Calculated properties

With r2SCAN+rVV10 with HSE06 band edges, we obtain for Fe on Mo's site in 2H-MoS2 (P63/mmc) (in the growth that favours it most, with chemical potentials relative to the elements of -0.44 eV for Fe and -1.72 eV for Mo) (remark: not checked against measurements) an energy of formation for net charge +1 with the electron chemical potential at the VBM of 2.06 eV, an energy of formation for net charge 0 with the electron chemical potential at the VBM of 2.27 eV, an energy of formation for net charge -1 with the electron chemical potential at the VBM of 3.00 eV, an energy of formation for net charge -2 with the electron chemical potential at the VBM of 4.24 eV and a formation energy ΔE_f with the Fermi level at the center of the bandgap of 2.26 eV. With HSE06+rVV10 on r2SCAN+rVV10 geometries, we obtain for one gallium atom on an unsupported, defect-free monolayer of 1T-TiS2 (remark: the same calculation in r2SCAN+rVV10 missed its lab check) a binding energy at the global-minimum site with respect to the free atom, positive if bound of 2.81 eV and a transition-state energy relative to the isolated atom, for passage through the sheet of 0.39 eV. With r2SCAN, we obtain for substitutional Y solute on the Rh site at a coherent (111) twin boundary in Rh (Fm-3m, no. 225) (remark: not checked against measurements) a ΔE_seg (site adjacent to the fault plane, nearest position, negative = segregation favored) of -0.060 eV and a ΔE_seg (most favorable site near the fault, negative = segregation favored) of -0.147 eV. Calculations on an isolated Ir adatom on W(110) under 3% biaxial tensile strain with transition-state theory on r2SCAN+rVV10 (remark: not checked against measurements) yield a rate constant k_hop(25 °C) per path, easiest direction of 0.0017 s⁻¹, a rate constant k_hop(100 °C) per path, easiest direction of 1.5 s⁻¹, a rate constant k_hop(250 °C) per path, easiest direction of 3300 s⁻¹ and a rate constant k_hop(400 °C) per path, easiest direction of 240000 s⁻¹.